Simulation summary

## F/AlN(0001) at θ = 0.75 F per surface Al, surface Al atom (bonded to 3 N, and to C of the adsorbate; 1.7 Å below the adsorbate-free surface's top heavy atom) beside reacted AlMe2Cl (split into C2H6Al (on Al and F) and Cl (on Al)), adsorbed at an areal density of 1.00/nm²
r²SCAN ΔSCF on r²SCAN+rVV10 geometries results
remark: its lab check passed, but had no case like this; the slab has an unscreened polarization field; other products may be lower
final-state (screening) part of the Al 2p3/2 shift (relative to the substrate's own line): 0.07 eV